Fe3S2Se4 (Pm, no. 6); r²SCAN shifted to the HSE06 gap; long-wavelength refractive index: 3.89; optical permittivity ε_opt: 15.2; refractive index at a wavelength of 589 nm: 5.23; double refraction at long wavelengths: 0.493; 589 nm birefringence: 1.254; E_onset (direct absorption, α = 1/μm): 1.84 eV
potassium tetrafluoroargentate (I4/mcm, no. 140); r²SCAN shifted to the HSE06 gap; long-wavelength refractive index: 1.61; optical permittivity ε_opt: 2.60; refractive index at a wavelength of 589 nm: 1.65; double refraction at long wavelengths: 0.128; 589 nm birefringence: 0.143; Abbe no.: 25
FrI2Li (P4/nmm, no. 129); r²SCAN shifted to the HSE06 gap + SOC; long-wavelength refractive index: 1.84; optical permittivity ε_opt: 3.40; refractive index at a wavelength of 589 nm: 1.89; double refraction at long wavelengths: 0.016; 589 nm birefringence: 0.019; Abbe no.: 25
Co2Gd5O12 (P1, no. 1); r²SCAN+U shifted to the HSE06 gap; long-wavelength refractive index: 2.45; optical permittivity ε_opt: 6.00; refractive index at a wavelength of 589 nm: 2.79; double refraction at long wavelengths: 0.214; 589 nm birefringence: 0.964; E_onset (direct absorption, α = 1/μm): 1.78 eV
calcium zirconium trioxide (R3c, no. 161); r²SCAN shifted to the HSE06 gap; long-wavelength refractive index: 1.96; optical permittivity ε_opt: 3.84; refractive index at a wavelength of 589 nm: 2.00; double refraction at long wavelengths: 0.040; 589 nm birefringence: 0.043; Abbe no.: 40 [experiment: CaZrO3 (orthorhombic perovskite, Pnma): refractive index = 2.05 (at 589 nm, least principal value)]
Cl8Ge2KY (P-1, no. 2); r²SCAN+rVV10 shifted to the HSE06 gap; long-wavelength refractive index: 1.85; optical permittivity ε_opt: 3.44; refractive index at a wavelength of 589 nm: 1.91; double refraction at long wavelengths: 0.095; 589 nm birefringence: 0.117; Abbe no.: 23
Cr2Ti4O11 (P-1); r²SCAN+U shifted to the HSE06 gap; long-wavelength refractive index: 2.36; optical permittivity ε_opt: 5.59; refractive index at a wavelength of 589 nm: 2.48; double refraction at long wavelengths: 0.139; 589 nm birefringence: 0.152; Abbe no.: 15
monolithium phosphate (Pna2_1, no. 33); r²SCAN shifted to the HSE06 gap; long-wavelength refractive index: 1.50; optical permittivity ε_opt: 2.25; refractive index at a wavelength of 589 nm: 1.51; double refraction at long wavelengths: 0.032; 589 nm birefringence: 0.033; Abbe no.: 89
Ba2Bi2Se5 (P-3m1, no. 164); r²SCAN shifted to the HSE06 gap + SOC; long-wavelength refractive index: 3.38; optical permittivity ε_opt: 11.4; refractive index at a wavelength of 589 nm: 3.75; double refraction at long wavelengths: 0.461; 589 nm birefringence: 0.213; E_onset (direct absorption, α = 1/μm): 0.57 eV
orthorhombic H6NO4P; r²SCAN+rVV10 shifted to the HSE06 gap; long-wavelength refractive index: 1.46; optical permittivity ε_opt: 2.15; refractive index at a wavelength of 589 nm: 1.47; double refraction at long wavelengths: 0.027; 589 nm birefringence: 0.028; Abbe no.: 86 [experiment: H6NO4P (I-42d): size of the birefringence = 0.0454 (single crystal, at 589 nm, negative uniaxial); H6NO4P (tetragonal, I-42d): refractive index = 1.52 (298 K)]
Li3Ca3Bi2Sb (P-62m); r²SCAN shifted to the HSE06 gap + SOC; long-wavelength refractive index: 3.16; optical permittivity ε_opt: 10.0; refractive index at a wavelength of 589 nm: 4.31; double refraction at long wavelengths: 0.014; 589 nm birefringence: 0.958; E_onset (direct absorption, α = 1/μm): 1.14 eV
CrFe2O5 (Cmcm, no. 63); r²SCAN+U shifted to the HSE06 gap; long-wavelength refractive index: 2.34; optical permittivity ε_opt: 5.48; refractive index at a wavelength of 589 nm: 2.67; double refraction at long wavelengths: 0.073; 589 nm birefringence: 0.442; E_onset (direct absorption, α = 1/μm): 2.18 eV
C8H21NO3Se (P-1, no. 2); r²SCAN+rVV10 shifted to the HSE06 gap; long-wavelength refractive index: 1.62; optical permittivity ε_opt: 2.63; refractive index at a wavelength of 589 nm: 1.64; double refraction at long wavelengths: 0.069; 589 nm birefringence: 0.073; Abbe no.: 56
O6PaPb2V (P2_1/c, no. 14); r²SCAN shifted to the HSE06 gap; long-wavelength refractive index: 2.34; optical permittivity ε_opt: 5.49; refractive index at a wavelength of 589 nm: 2.44; double refraction at long wavelengths: 0.077; 589 nm birefringence: 0.092; E_onset (direct absorption, α = 1/μm): 2.67 eV
C16H13NO2 (P-1, no. 2); r²SCAN+rVV10 shifted to the HSE06 gap; long-wavelength refractive index: 1.79; optical permittivity ε_opt: 3.21; refractive index at a wavelength of 589 nm: 1.84; double refraction at long wavelengths: 0.300; 589 nm birefringence: 0.335; Abbe no.: 23
stillwellite-type BO5PrSi (P3_1, no. 144); r²SCAN shifted to the HSE06 gap; long-wavelength refractive index: 1.75; optical permittivity ε_opt: 3.08; refractive index at a wavelength of 589 nm: 1.77; double refraction at long wavelengths: 0.022; 589 nm birefringence: 0.024; Abbe no.: 67